Simulation summary

[r2SCAN] RuSi (space group Pm3̄m): a-axis length = 2.916 Å [measured: a = 2.909 Å (CsCl type)]
[PBEsol] rock-salt MgO with 1 Ba for Mg in 16 formula units, stress-free, space group Im-3m, pseudocubic axes a ≤ b ≤ c (remark: not checked against measurements): cell length a = 4.333 Å, b = 4.333 Å, cell parameter along the c axis = 4.333 Å, V/Z = 20.33 Å^3
[r2SCAN+rVV10] h-BN-like GaN with 41.7% Er substitution on the cation sublattice, layers constrained to be planar, no applied stress, one SQS realization with cell contents Ga₂₈Er₂₀N₄₈ (remark: not checked against measurements): a-axis lattice parameter = 3.601 Å, unit-cell edge c = 4.752 Å
[PBEsol] perovskite-phase SrHfO₃ with 2 interstitial hydrogen and 1 strontium vacancy for every 8 formula units, unstressed, most stable arrangement identified, Pm space group, pseudo-cubic notation with a ≤ b ≤ c (remark: not checked against measurements): cell length a = 4.041 Å, b = 4.079 Å, cell parameter along the c axis = 4.094 Å, V/Z = 67.49 Å^3, average bond angle at the anions bridging octahedra = 155.9 degrees, maximum deviation from 90° of the angles between lattice vectors = 0.3 degrees
[PBEsol] TiO₂:Hf (rutile, 5 Hf_Ti in 8 f.u.), 1 SQS, σ_ij = 0, SG Imm2, ideal rutile axes, a ≤ b (remark: not checked against measurements): cell length a = 4.760 Å, b = 4.760 Å, cell parameter along the c axis = 3.111 Å, V/Z = 35.23 Å^3, maximum deviation from 90° of the angles between lattice vectors = 0.8 degrees
[PBEsol] polar orthorhombic (Pca21) Hf₀.₅Zr₀.₅O₂ with Sn on 6.25% of the cation sites, film orientation (001), 0% biaxial strain, Hf₁₅Zr₁₅Sn₂O₆₄ simulation cell, one quasi-random structure (remark: not checked against measurements): a-axis lattice parameter = 5.248 Å, lattice parameter b = 5.033 Å, unit-cell edge c = 5.059 Å
[HSE06] wurtzite-type AlN with lanthanum on 8.33% of the cation sites, filling adjoining basal planes sequentially, Al₄₄La₄N₄₈ supercell, cell shape and volume relaxed to zero stress (remark: not checked against measurements): a-axis lattice parameter = 3.172 Å, unit-cell edge c = 5.096 Å
[r2SCAN] wurtzite AlN doped with 25% Sc on the cation sites, no applied stress, one SQS realization with cell contents Al₃₆Sc₁₂N₄₈: a-axis lattice parameter = 3.223 Å, unit-cell edge c = 5.010 Å
[r2SCAN] ZrO₂ (polar orthorhombic Pca2₁) doped with Co on 3.12% of the cation sublattice and charge-balanced by vacancies on 1.56% of O sites, no applied stress, one SQS realization with cell contents Zr₃₁CoO₆₃ (remark: not checked against measurements): a-axis lattice parameter = 5.278 Å, lattice parameter b = 5.070 Å, unit-cell edge c = 5.106 Å
[r2SCAN] B1 YP: a-axis length = 5.683 Å [measured: a = 5.661 Å (NaCl type)]
[r2SCAN+rVV10] rutile TiO₂ supercell (8 formula units) with 2 Sb substituting for Ti and 2 N for O, lowest-energy config. found, stress = 0, s.g. Imm2, ideal-rutile axes a ≤ b (remark: not checked against measurements): cell length a = 4.623 Å, b = 4.623 Å, cell parameter along the c axis = 3.020 Å, V/Z = 32.27 Å^3, maximum deviation from 90° of the angles between lattice vectors = 0.3 degrees
[r2SCAN] fcc Cu₀.₇₅Zn₀.₂₅ with random site occupancy: a-axis lattice constant = 3.628 Å, average Cu-Cu bond length, d_avg = 2.558 Å, mean Cu-Zn bond distance = 2.566 Å, average Zn-Zn bond length, d_avg = 2.628 Å